First-principles data

Calculations on the reaction Mo(cht)(CO)3 → Mo(cht)(CO)2* + CO (Mo(cht)(CO)3 = tricarbonyl(cycloheptatriene)molybdenum) at a full inhibitor layer of (dimethylamino)trimethylsilane (bound by SiMe3(NMe2) + H* → SiC3H9* + C2H7N; 2.8 per nm²) on OH-terminated amorphous SiO$_2$ (4.1 OH nm⁻²) (1.45 nm² surface unit cell) with rev-vdW-DF2//r2SCAN+rVV10 (remark: not checked against measurements; a spectator ligand has slipped on or left its metal; from a constrained structure, not a true saddle; one patch of a glass that a learned potential made; the slab has a lower form) yield an apparent barrier (transition state vs. separated reactants) of 2.76 eV, an E$_{TS}$ − E$_{IS}$, with the adsorbed state as initial state (IS) of 3.29 eV and a transition-state energy difference between the inhibited and uninhibited surfaces (inhibited − uninhibited, each at its best site) of 1.93 eV.